1. Si₂CGe (space group P3m1, trigonal), neutral antisite Si on the Ge sublattice (site 1 of 3), 36-atom cell: DFT-r2SCAN near-Fermi-level density of states (DOS, window half-width ≈ 0.4 eV) 0.167 states/eV per atom